First-principles data

We ran MACE-MPA-0 (machine-learned potential) on the O_C defect (site 1 of 3) in tin carbide (space group P3m1, trigonal) (1 of 12 replaced) and found that its energy of substitution is -2.70 eV. When the VSc₂N₃(101̄0) surface (space group P3̄m1, trigonal) (8.0 Å thick film) is calculated with DFT-PBE, the surface energy is 2.27 J m⁻². When the Sn₄Pt(001) surface (space group Ccce, orthorhombic) (12.8 Å thick film) is calculated with DFT-PBEsol, the electronic DOS in a window of about ±0.2 eV centered on the Fermi energy is 0.475 states/eV per atom. We ran PBE+SOC on the PbNa(110) surface (space group P4/mmm, tetragonal) (7.1 Å thick film) and found that its workfunction is 2.55 eV. When an atomically thin sheet of TaNI (space group P3m1, trigonal) (1 ML) is calculated with PBE+D3(BJ), the formation energy per atom is -0.34 eV/atom. When the neutral Pd_Bi defect in PdBi (space group P6₃/mmc, hexagonal) (32-atom host supercell) is calculated with DFT-PBEsol, the electronic DOS in a window of about ±0.4 eV centered on the Fermi energy is 0.519 states/eV per atom. When a neutral S-on-Co antisite in Co3Sn2S2 (space group R-3m) (28-atom cell) is calculated with DFT-PBEsol, the electronic DOS in a window of about ±0.4 eV centered on the Fermi energy is 0.551 states/eV per atom, the near-EF spin polarization is 10.33 %, the total magnetization of the cell is 3.368 μ_B and the max. atomic spin moment ms is 0.422 μ_B. We ran GLLB-SC on a sheet of WSSe (space group P-3m1) (2 layers) and found that its electron effective mass is 0.60 m0.